DFT results

- a-In-Zn-O (cation ratio In:Zn = 2:1), O atom (neighbours Zn at 1.92 Å (which has 4 O), In at 2.03 Å (3 O), In at 2.18 Å (5 O); 3.89 Å from the defect) at an O vacancy holding one H (charge 0; as H on metal; the missing O was bonded to 3 In; nearest metals In at 1.8 Å, In at 2.3 Å, In at 2.3 Å, Zn at 3.1 Å and In at 3.5 Å): r2SCAN meta-GGA (remark: not checked against measurements; a learned potential made the glass; it may ionize in a larger cell; this form is never the stable one in HSE06) A<sub>iso</sub>(¹⁷O) -26.9 MHz, ¹⁷O hyperfine tensor eigenvalue closest to zero -16.9 MHz, principal value of A(¹⁷O) with the second-largest magnitude -17.3 MHz, principal ¹⁷O hyperfine coupling constant of largest magnitude -46.5 MHz
- substitutional Zn on an Al site near the amorphous Al<sub>2</sub>O<sub>3</sub>/amorphous InGaZnO<sub>4</sub> interface, 0.0 Å into the amorphous InGaZnO4 from interface 1, at a site bonded to 5 O: HSE06 hybrid DFT (remark: one site in one model; involves a charge at which the stack's own anions bond to each other; this method missed its lab check; includes rebonding) total mass-weighted displacement, +1/-1 18.3 amu^½ Å
- subsurface interstitial P under the Mo(111) surface, 1.9 P atoms/nm², most stable site 2.15 to 4.3 Å deep: rev-vdW-DF2 (remark: run without spin, though it may be magnetic; metastable, as a structure with a displaced host atom lies over 1 eV lower) wavenumber ν̃ of the lowest of three localised phosphorus vibrations in a static lattice 371 cm^-1, P vibrational frequency (second highest of three modes, frozen lattice) 384 cm^-1, frozen-host frequency of the hardest of the three vibrational modes of the phosphorus atom 574 cm^-1
- a-In-Ga-O (cation ratio In:Ga = 2:1), In atom (with a share of the trapped electrons; neighbours O at 2.12, 2.21, 2.26, 2.31 and 2.48 Å; nearest metal Ga at 2.77 Å; 2.0 Å from the defect) at an O vacancy (charge 0; the missing O was bonded to 2 In and 1 Ga; nearest metals Ga at 1.6 Å, In at 2.0 Å, In at 2.6 Å, In at 3.1 Å and In at 3.4 Å): LAK on r2SCAN geometries (remark: such values missed their lab check, which had only other elements; a learned potential made the glass; the sign means little, as η is near 1) nuclear quadrupole interaction constant C_Q(¹¹⁵In) -70 MHz, electric field gradient asymmetry parameter 0.75
- migration of the B atom deeper into Cu at its (110) surface, 1.8 B atoms/nm², from its most stable site on the surface to that up to 2.15 Å deep: BEEF-vdW + harmonic transition-state theory on rescaled rev-vdW-DF2 geometries and vibrations (remark: not checked against measurements; the saddle leads to a state with a displaced host atom) lg(k/s⁻¹) at 200 °C 10.5, lg(k/s⁻¹) at 300 °C 10.9, lg(k/s⁻¹) at 400 °C 11.2
- surface reaction SiH<sub>2</sub>CH<sub>3</sub>(a) → SiHCH<sub>3</sub>(a) + H(a) on the Si termination of HfSi(210) (unit cell axes b < c < a): harmonic transition-state theory on optB88-vdW//rev-vdW-DF2 (remark: the same calculation in rev-vdW-DF2 missed its lab check on barriers) 200 °C forward rate constant, log10(k/s⁻¹) 10.5, 300 °C forward rate constant, log10(k/s⁻¹) 11.0, 400 °C forward rate constant, log10(k/s⁻¹) 11.3, log10 of the reverse reaction rate per site in s⁻¹ at unit coverages and 300 °C 11.6
- otherwise H-covered Si(001)-2×1, band of the symmetric C-H stretch of CH3 bonded to Si (one mode per cell) at the reacting site after the step SiH3CH3(g) → SiH3* + CH3* (at the two atoms of one dimer (bare Si and bare Si)), 2.4 nm² cell: DFT (PBEsol) (remark: the product may have lower forms) harmonic vibrational frequency 2954 cm^-1
- Ru (ruthenium) (No. 194), unsupported 0.68-nm-thick nanosheet with (11-20) faces, made, 5 atomic layers, with 5 N atoms/nm² adsorbed in an ordered layer on the top face, 300 K, current along [0001]: PBEsol on rescaled r2SCAN geometries (remark: not checked against measurements; functionals differ widely on its moments) ballistic conductance per width G/W at -0.2 eV relative to the Fermi level 9.66 G₀/nm, ballistic conductance per width G/W at -0.1 eV relative to the Fermi level 8.40 G₀/nm, ballistic conductance per width G/W at +0.1 eV relative to the Fermi level 9.53 G₀/nm, ballistic conductance per width G/W at +0.2 eV relative to the Fermi level 8.93 G₀/nm
- substitutional Co on Ni sites at the (011) twin boundary of MnP-type NiSi, one solute atom per 0.66 nm²: RPBE (remark: not checked against measurements) energy change on moving the solute from a substitutional site in bulk NiSi to the most stable segregation site -0.02 eV
- WSi<sub>2</sub> (tungsten disilicide), [1-11] step on the (110) surface, C11b structure, unreconstructed, one layer high, from the vicinal (4 3 -1) surface with terraces 13.7 Å wide, third lowest-energy edge termination in PBEsol at midway chemical potentials, whose least coordinated atom is W with 5 neighbours, with 1 fewer Si atom per period than the crystal and its terraces would have, for the Si atom with 9 neighbours within 3.13 Å: DFT (PBEsol) outward relaxation perpendicular to the vicinal surface relative to the bulk-terminated position 0.04 Å, average relative bond-length change Δd/d<sub>bulk</sub> -0.3 %
- wurtzite ZnO (P63mc), Zr on Zn's site, charge +2: r2SCAN + T-matrix (remark: not checked against measurements; the defect's scattering is probably a little low; a charged defect's resonance can depend on the cell's size; the change in the bonds probably reaches beyond the atoms calculated) lowest frequency of resonant phonon scattering, identified from phase shifts, sharp or broad 1.5 THz
- Mg_6 on clean MgO(100), unreacted with the surface: rev-vdW-DF2 (remark: the same calculation in r2SCAN+rVV10 missed its lab check; a larger cell may hold a lower, longer shape) energy of the heaped or upright form relative to the flat-lying form 0.15 eV